Computed values

At the PET-MAD-S 1.6 (machine-learned potential) level, Cs2PtF6 (space group P-3m1, #164) shows a volume of 19 Å³/atom.